DFT results

* BiOI/Mo0.5W0.5Se2 vdW heterojunction: HSE06 with r²SCAN's spin-orbit shift calculated lower sheet's gap 1.759 eV, calculated upper sheet's gap 2.015 eV
* HfS2 on TeO2: HSE06 with r²SCAN's spin-orbit shift calculated lower sheet's gap 3.665 eV, calculated upper sheet's gap 2.007 eV
* WTeSe/HfSe2 vdW heterojunction: HSE06 with r²SCAN's spin-orbit shift calculated lower sheet's gap 1.132 eV, calculated upper sheet's gap 1.493 eV
* MoTeS/PdS2 vdW heterojunction: HSE06 with r²SCAN's spin-orbit shift calculated lower sheet's gap 2.214 eV, calculated upper sheet's gap 1.490 eV
* ZrSe2/Mo0.75W0.25S2 vdW heterojunction: HSE06 with r²SCAN's spin-orbit shift calculated lower sheet's gap 2.064 eV, calculated upper sheet's gap 1.075 eV
* PtTeS on MoSTe: HSE06 with r²SCAN's spin-orbit shift (remark: unreliable, as it has next to no gap) calculated lower sheet's gap 1.490 eV, calculated upper sheet's gap 1.230 eV
* SnS/SnS2 vdW heterojunction: HSE06 with r²SCAN's spin-orbit shift (remark: unreliable, as it has next to no gap) calculated lower sheet's gap 2.457 eV, calculated upper sheet's gap 2.126 eV
* HfSe2/PtTeSe vdW heterojunction: HSE06 with r²SCAN's spin-orbit shift calculated lower sheet's gap 1.131 eV, calculated upper sheet's gap 1.132 eV
* WTeSe/Mo0.5W0.5Se2 vdW heterojunction: HSE06 with r²SCAN's spin-orbit shift calculated lower sheet's gap 1.759 eV, calculated upper sheet's gap 1.493 eV
* WTeSe/MoS2 vdW heterojunction: HSE06 with r²SCAN's spin-orbit shift calculated lower sheet's gap 2.074 eV, calculated upper sheet's gap 1.493 eV
* PdSe2/In2Se3-oct vdW heterojunction: HSE06 with r²SCAN's spin-orbit shift calculated lower sheet's gap 1.504 eV, calculated upper sheet's gap 2.252 eV
* WSTe/PtSe2 vdW heterojunction: HSE06 with r²SCAN's spin-orbit shift calculated lower sheet's gap 1.741 eV, calculated upper sheet's gap 1.649 eV
* In2Se3-up/BiI3 vdW heterojunction: HSE06 with r²SCAN's spin-orbit shift calculated lower sheet's gap 2.164 eV, calculated upper sheet's gap 1.504 eV
* PtTe2/MoSTe vdW heterojunction: HSE06 with r²SCAN's spin-orbit shift calculated lower sheet's gap 1.490 eV, calculated upper sheet's gap 0.646 eV
* WSe2/SnS vdW heterojunction: HSE06 with r²SCAN's spin-orbit shift calculated lower sheet's gap 2.126 eV, calculated upper sheet's gap 1.720 eV
* antimonene/WS2 vdW heterojunction: HSE06 with r²SCAN's spin-orbit shift calculated lower sheet's gap 2.044 eV, calculated upper sheet's gap 1.466 eV